First-principles data

[r2SCAN with semicore states] amorphous InZnO_x (In/Zn = 1/2), O atom (bonded to 4 In at 2.18 to 2.25 Å), defect-free quenched configuration #5 (remark: such values missed their lab check; a learned potential made the glass): ¹⁷O C_Q = 1.87 MHz